* monoclinic Al₁₂C₁₁SiTa₃₆ in P2/m, no. 10, treated as non-magnetic: r2SCAN calculated band gap 0.00 eV
* hexagonal scandium aluminum boride (ScAl₂B₆) in P6/mmm, no. 191: r2SCAN mean atomic volume 8.9 Å3/atom
* monoclinic scandium rhenium oxide (ScRe₂O₆) in P2₁/c, no. 14: r2SCAN crystal density 8.51 g cm⁻³, E_compound − E_competing phases 4 meV atom⁻¹, cohesive energy Ec 6.30 eV atom⁻¹, DOS at EF 0.33 per eV per atom
* tetragonal intermetallic Th₂Cu₂Sn in P4/mbm, no. 127, (201) surface plane: r2SCAN (remark: on (201), next to Cu and Th) energy of dissociatively adsorbed CO₂ with adjacent fragments, using the r²SCAN functional -3.58 eV
* La7YSc8O24 in Cm, (001) surface: r2SCAN surface energy γ 1.27 J m⁻²
* monoclinic intermetallic SrMg₉Al₃ in C2/m, no. 12, (021) surface plane: r2SCAN (remark: on the SrMg4 side of (021), next to Mg and Sr) dissociative adsorption barrier of gas-phase H₂ (r2SCAN) 0.421 eV, activation barrier Ea for H₂(ads) dissociation calculated with the r2SCAN functional 0.51 eV, energy of the H₂ dissociation transition state with the r2SCAN functional 0.42 eV, energy of dissociatively adsorbed H₂ with adjacent fragments, using the r²SCAN functional -0.88 eV
* orthorhombic cesium monoantimonide in P2₁2₁2₁, no. 19, (001) surface plane: r2SCAN+rVV10 surface energy γ 0.22 J m⁻²
* monoclinic silver indium fluoride (Ag₃InF₇) in C2/c, no. 15: r2SCAN+rVV10 mean atomic volume 14.9 Å3/atom
* triclinic barium ruthenium oxide (Ba₂Ru₇O₁₈) in P1̄, no. 2, Naᵢ: r2SCAN (remark: may include the filling of a band) binding energy for single-Na insertion 0.46 eV, intercalation voltage for one added Na atom 0.46 V
* Pd2Cu in Immm: r2SCAN formation enthalpy -0.06 eV atom⁻¹
* monoclinic intermetallic Ni₃Cu₇ in C2/m, no. 12: r2SCAN+rVV10 (remark: 65% if the elements aren't told apart) fractional area of the dominant set of symmetry-equivalent faces on the Wulff polyhedron 33 %
* trigonal Fe₂O₉Sr₃Te in P3̄m1, no. 164: r2SCAN calculated band gap 2.17 eV
* AlCl3 in C2/m, (001) surface: r2SCAN valence band maximum below the vacuum level 8.22 eV
* cubic titanium platinum antimonide (Ti₆PtSb) in Pm3̄, no. 200, (211) surface plane: r2SCAN surface energy γ 1.92 J m⁻²
* orthorhombic dysprosium zinc sulfide (Dy₂ZnS₄) in Pnma, no. 62: the study of doping limits (r2SCAN+rVV10, against HSE06's band edges) CBM energy minus n-type Fermi-level pinning energy 0.33 eV, p-type pinning level E_pin − E_VBM 0.52 eV, larger of the doping-limit offsets EC − E_lim(n) and E_lim(p) − EV 0.52 eV
* cubic intermetallic PaNi₄Pt in F4̄3m, no. 216: r2SCAN maximum local moment m_max 0.31 μ_B, net magnetization 0.12 T, spin polarization ratio at the Fermi energy (absolute value) 58 %